Calculated properties

Task: estimate the r2SCAN+rVV10 result for InMg₂AgS₄ in No. 31.
Answer: electron density-of-states effective mass 0.25 m_e, hole DOS mass 2.51 m_e, minimum interband spacing to the next-higher band over near-edge electron states 0.92 eV, lightest principal electron mass 0.24 m_e, heaviest principal electron mass 0.27 m_e and absolute CBM offset between spin channels 0.00 eV

Q: What does DFT (r2SCAN) give for ordered Sn₀.₇₅Ge₀.₂₅O₂ in No. 154?
A: The electron density-of-states effective mass is 0.36 m_e, the hole DOS mass is 22.52 m_e, the minimum interband spacing to the next-higher band over near-edge electron states is 1.61 eV, the lightest principal electron mass is 0.34 m_e, the heaviest principal electron mass is 0.39 m_e and the absolute CBM offset between spin channels is 0.00 eV.

Q: What does DFT (r2SCAN) give for LuAP (AlLuO₃)?
A: The electron density-of-states effective mass is 0.73 m_e, the hole DOS mass is 4.13 m_e, the minimum interband spacing to the next-higher band over near-edge electron states is 0.18 eV, the lightest principal electron mass is 0.74 m_e, the heaviest principal electron mass is 0.81 m_e and the absolute CBM offset between spin channels is 0.00 eV.

Task: estimate the a calculation of effective masses (r2SCAN on HSE06's structure, without spin-orbit coupling) result for MoMg₃O₆ in No. 148.
Answer: electron density-of-states effective mass 8.43 m_e, hole DOS mass 9.79 m_e, direction-averaged hole mass 6.86 m_e, minimum interband spacing to the next-higher band over near-edge electron states 0.00 eV, lightest principal electron mass 2.90 m_e and heaviest principal electron mass 3.60 m_e